DFT results

Task: estimate the r²SCAN+rVV10 result for one Re atom on suspended graphene bearing a triple-vacancy defect (at the transition state for passing through) (remark: the spin state depends on the k-mesh).
Answer: site-projected moment of Re (Hirshfeld scheme) 1.60 μ_B and net spin magnetization 1.01 μ_B